First-principles data

[r²SCAN with HSE06 band edges + a polaron self-interaction correction] InAl3P4 (P-43m), Hf on In's site, an ordered alloy (remark: this method missed its lab check on levels): zero phonon line (hole capture at charge 0) = 1.89 eV, relaxation energy (hole capture at charge 0) = 0.12 eV, emission width at 300 K (hole capture at charge 0) = 0.19 eV